Crystal & Symmetry & Theory & Result \\
\hline
Ba$_2$ScSnO$_6$ & No. 225 & DFT (r2SCAN) & Drude plasma energy ħΩ_p 1.64 eV; square root of the mean-square Fermi velocity 1.56 ×10⁵ m/s; ρ$_0$ × λ 31.8 ×10⁻¹⁶ Ω m²; current spin polarisation P -100 % \\
Ca$_2$Rh$_5$Ga$_2$Si & No. 127 & DFT (r2SCAN) & ρλ figure of merit along the worst transport axis 35.0 ×10⁻¹⁶ Ω m² \\
CaMgNi & P-62m & DFT (r2SCAN) & lightness in the CIE L*a*b* color space 85; a* value 0.00; CIELAB b* 0.00; C* (CIELAB color) 0.00 \\
Rb$_3$Fe$_2$Cl$_9$ & No. 164 & hybrid DFT (HSE06) & magnitude of the largest Fe magnetic moment within atomic spheres 4.02 Bohr magnetons; magnitude of the largest Cl magnetic moment within atomic spheres 0.14 Bohr magnetons \\